Calculated properties

Formula; Symmetry; System; Method; Remark; Result
GaN6Sc3Y2; #12; (100) face, 13.7 Å film; DFT (PBEsol); -; electron affinity 2.76 eV
Al2MoO6; #136; (100) face, 9.0 Å film; LAK; doubtful: it includes the strain energy of another functional's geometry; surface energy 1.23 J/m2
As5P3; #1; -; vdW-DF2; -; volume 26.1 Å³/atom
AlIn5N6; #156; neutral Al_In center (site 2 of 5), 36-atom cell; DFT (r2SCAN); -; "theoretical widest gap near the Fermi level 0.293 eV; theoretical gap between filled and empty levels 0.293 eV"